Formula & Space group & System & Theory & Result \\
\hline
Ba$_{2}$PdHO$_{2}$ & Immm, #71 & - & r2SCAN+rVV10 & specific surface energy of the easiest face in its most favourable termination 0.51 J/m2; work function ϕ of the energetically favoured termination of the easiest-to-form crystal face 1.08 eV \\
La$_{2}$Al$_{2}$B$_{9}$ & I4/mmm, #139 & element: Al & GGA-PBEsol & specific surface energy of the easiest face in its most favourable termination 1.21 J/m2; work function ϕ of the energetically favoured termination of the easiest-to-form crystal face 3.02 eV; aluminum share of the lowest-energy facet viewed down the surface normal 77 % \\